WC gives Sn<sub>2</sub>PbBaF<sub>8</sub> in Imm2 (remark: doubtful: it includes the strain energy of another functional's geometry) an E<sub>mix</sub> (ref. BaSnF<sub>4</sub> and PbSnF<sub>4</sub>, both Amm2) of 1.920 meV atom⁻¹.